Calculated properties

Q: What does HSE12 give for tetragonal Ti4VPd3 in P4/mmm?
A: The calculated energy band gap is 0.00 eV.

Task: estimate the LDA result for tetragonal HfVGa(100) in P4/nmm (9.2 Å film).
Answer: calculated energy band gap 0.00 eV

Q: What does PBEsol+D3 give for trigonal ordered In0.5Ga0.5Se in P3m1?
A: The calculated energy band gap is 0.39 eV.

Q: What does HSE06+D3(BJ) give for a 2D sheet of monoclinic TaWS2Se2 in Cm (3 layers)?
A: The calculated energy band gap is 0.00 eV.